First-principles data

rev-vdW-DF2//r2SCAN+rVV10 gives an inhibitor layer of butanethiol (bound by BuSH → C4H9S* + ½ H2) on bare Cu(111) surface (cell footprint 1.48 nm²) (remark: r2SCAN+rVV10 missed its lab check on layers' densities and losses) a reaction energy per newly adsorbed molecule as the surface density rises from 0 to 0.7 molecules/nm² of -1.20 eV, a reaction energy per newly adsorbed molecule as the surface density rises from 0.7 to 1.3 molecules/nm² of -1.25 eV, a reaction energy per newly adsorbed molecule as the surface density rises from 1.3 to 2 molecules/nm² of -1.37 eV, a reaction energy per newly adsorbed molecule as the surface density rises from 2 to 2.7 molecules/nm² of -1.31 eV, a reaction energy per newly adsorbed molecule as the surface density rises from 2.7 to 3.4 molecules/nm² of -1.35 eV and a reaction energy per newly adsorbed molecule as the surface density rises from 3.4 to 4 molecules/nm² of -1.43 eV.